First-principles data

Co/Si-terminated CoSi2(110) with one Si atom 1.9 Å below the surface replaced by F
functional: RPBE on rescaled rev-vdW-DF2 geometries
remark: the same calculation in rev-vdW-DF2 missed its lab check on pure metals; metastable, as the impurity lies over 1 eV lower away from the site
F_Si defect formation energy with chemical potentials fixed by gas-phase HF minus ½ H2 for F and the elemental solid for Si: 3.54 eV
energy of the impurity at this site relative to the same kind of site 3.8 Å deep (negative means more stable here): 0.44 eV

the reaction Si2H6* → SiH3SiH2* + H* on Sc/Si-terminated ScSi(010) (axes c < a < b)
functional: rev-vdW-DF2
remark: this method missed its lab check
forward barrier Ea,fwd, referenced to the adsorbed reactant: 0.22 eV
Ea,app (from the gas-phase reactant): -1.62 eV

gas-phase conversion of GaF3 to Ga(SiH3)F2 via silylation by Si2H6 with release of SiH3F
functional: PW6B95-D3(BJ)//ωB97X-D3(BJ)
remark: not checked against measurements
singlet TS enthalpy relative to isolated reactants (T = 298 K): 25.3 kJ/mol

WCl6 on clean Ru(0001), molecular adsorption, coverage 0.99 nm⁻²
functional: r2SCAN+rVV10
remark: this method missed its lab check; at best metastable, as a reacted form is lower in r2SCAN+rVV10
adsorbate binding energy Eb (more negative = stronger binding): -4.00 eV

amorphous InGaZnO4, O atom (neighbours Zn at 1.89 Å (which has 4 O), Zn at 1.91 Å (4 O), In at 2.11 Å (6 O)), defect-free, quenched sample 4, 1 eV broadening, energy scale calibrated to ZnO's measured peak
functional: LAK with a full core hole on r2SCAN geometries
remark: such values missed their lab check; a learned potential made the glass
E_onset (O K-edge, σ = 0.25 Mb): 531.50 eV
O K-edge XAS centroid (528–548 eV): 538.13 eV
O K-edge XANES peak energy (peak 1 of 3): 534.2 eV
O K-edge XAS peak position (peak 2 of 3): 535.8 eV
position of the 3rd of 3 oxygen K-edge X-ray absorption peaks: 544.2 eV

InP (110) surface, bare before adsorption, with 2.7 × 10¹⁴ H atoms/cm² adsorbed, removal of one surface atom as InH3(g), 1.47 nm² slab cell
functional: HSE06//r2SCAN+rVV10
remark: not checked against measurements; an upper bound
ΔE_removal at the most favorable site found, with any ligands drawn from the surface: 3.69 eV

hydroxylated monoclinic ZrO2(-111) facet bearing 4.5 bridging OH groups per square nanometer, MoO2Cl2 adsorbed on a full inhibitor layer of butanethiol (bound by BuSH + OH* → C4H9S* + H2O; 3.0 per nm²), 1.33 nm² supercell, gas pressure 10 Pa
functional: transition-state theory on r2SCAN+rVV10
remark: not checked against measurements; with estimated vibrations
log10 θ_mol,eq (fractional, non-reactive) at 400 °C: 0.0

amorphous SiO2 surface bearing 4.1 OH groups per nm², reaction O-H* + SiMe2(nOct)(NMe2) → O-SiMe2(nOct)* + HNMe2 (SiMe2(nOct)(NMe2) = (dimethylamino)dimethyl(octyl)silane), in-plane cell area 2.90 nm²
functional: HSE06-D3(BJ)//r2SCAN+rVV10
remark: not checked against measurements; one patch of a glass that a learned potential made; the gaseous product is hardly bound there; the slab has a lower form
reaction energy from the separated reactants to the adsorbed products: -0.72 eV

reaction IrF6(g) + B2H6(g) → Ir(s) + 2 BF3(g) + 3 H2(g)
functional: optB88-vdW//rev-vdW-DF2
remark: this method missed its lab check, putting depositions too far uphill
ZPE-uncorrected reaction energy (electronic energies only): -12.12 eV
ΔG at 200 °C with each gas at 1 bar: -14.19 eV
ΔG at 300 °C with each gas at 1 bar: -14.56 eV
ΔG at 400 °C with each gas at 1 bar: -14.93 eV

ferroelectric orthorhombic HfO2, Nb incorporated on the Hf sublattice
functional: DD-RSH-CAM
remark: the carriers may be the host's own; a charge may not be stable; this method missed its lab check
minimum stable charge q_min: -5 e

α-GaN, Au diffusing interstitially, path: the lowest for long-range travel within one plane, charge +1
functional: PBEsol
remark: not checked against measurements
lowest eigenvalue of the saddle-point elastic dipole tensor relative to the orientation-averaged ground state (positive for lattice expansion): -7.4 eV
ΔP2 (ΔP1 ≤ ΔP2 ≤ ΔP3), principal values of the saddle-point elastic dipole minus the orientation-averaged ground-state dipole, positive = expansive: -1.0 eV
largest principal value of the saddle-point elastic dipole tensor relative to the orientationally averaged ground-state dipole tensor (positive for lattice expansion): 12.2 eV

amorphous multicomponent oxide with In, Ga and Zn cations in a mole ratio of 4:1:1, In atom (bonded to 6 O; 3.88 Å from the defect) at an O vacancy holding two H (charge 0; as two H on metals; the missing O was bonded to 2 In, 1 Ga and 1 Zn; nearest metals Ga at 2.0 Å, In at 2.4 Å, Zn at 2.4 Å, In at 2.5 Å and In at 3.2 Å)
functional: r2SCAN
remark: such values missed their lab check, which had only other elements; a learned potential made the glass
quadrupole coupling constant C_Q of ¹¹⁵In: 136 MHz
quadrupolar asymmetry: 0.69